HSE06 predicts that As_S (next to 1 Cu, 1 Hf and 2 Sc) in ScCuHfS4 (Imma, #74) (1 of 16 replaced) has a calculated maximum gap around the Fermi energy of 0.490 eV and a calculated energy of the lowest unoccupied state relative to the highest occupied state of 0.000 eV.